formula; symmetry; case; theory; result
monoclinic NdCrOS2; C2/m, monoclinic; -; r2SCAN; "centroid of the phonon DOS 262 cm-1; T_D derived from the average phonon frequency 503 K; maximum phonon gap 25 cm-1; ZPE 48.7 meV/atom; specific heat capacity at constant volume c_V (T = 298 K) 0.389 J/(g K)"
Tl6TeO12; R-3; at 600 K; r2SCAN; "ω at 50% κ_ph accumulation (100 nm grains) 45 cm-1; ω at 90% κ_ph accumulation (100 nm grains) 352 cm-1"
kesterite AgCuZnSnSe4; -; electron carriers; HSE06 + SOC; "peak τ-scaled power factor σS²/τ at 300 K 3.0 ×10¹⁰ W/(m K² s); peak τ-scaled power factor σS²/τ at 600 K 10 ×10¹⁰ W/(m K² s); peak τ-scaled power factor σS²/τ at 900 K 20 ×10¹⁰ W/(m K² s)"
rhombohedral CoMnCr2O6; R3, rhombohedral; -; r²SCAN+U and HSE06; stiffness matrix element C15 -2.4 GPa
orthorhombic Ba4Ir3O10; Cmce, orthorhombic; -; r2SCAN; "mean on-site interatomic force constant (IFC) for Ba 87 N/m; mean on-site interatomic force constant (IFC) for Ir 585 N/m; mean on-site interatomic force constant (IFC) for O 171 N/m"
tetragonal CrVAsO6; P42nm, tetragonal; -; r²SCAN+U; "Cr RMS displacement per axis at 298 K 0.050 Å; V RMS displacement per axis at 298 K 0.054 Å; As RMS displacement per axis at 298 K 0.049 Å; O RMS displacement per axis at 298 K 0.064 Å"
rhombohedral Ag3Sc3TiS8; R-3m, rhombohedral; electron carriers; HSE06 + SOC; "Seebeck coefficient α for a doping density of 1e+18/cm³ at 600 K -777 μV K⁻¹; Seebeck coefficient α for a doping density of 1e+19/cm³ at 600 K -579 μV K⁻¹; Seebeck coefficient α for a doping density of 1e+20/cm³ at 600 K -381 μV K⁻¹; Seebeck coefficient α for a doping density of 1e+21/cm³ at 600 K -185 μV K⁻¹"
tetragonal CaAg2SnS4; I-42m, tetragonal; -; r²SCAN+rVV10 and r²SCAN; mean energy of the longitudinal polar phonons 35 meV